DFT results

- cubic Sc12Ni6Te (Im-3): r2SCAN ε2 at 3 eV excluding the intraband (Drude) term 13, ε2 at 5 eV excluding the intraband (Drude) term 6.7
- triclinic C15H23NO5 (P1): r²SCAN+rVV10 shifted to the HSE06 gap static refractive index n(0) 1.73, electronic part of the relative permittivity (εel) 3.00, real part of the complex refractive index at 589 nm 1.82, Δn (long-wavelength limit) 0.429, birefringence at a wavelength of 589 nm 0.617, direct optical absorption onset E_onset at 1 μm⁻¹ 3.21 eV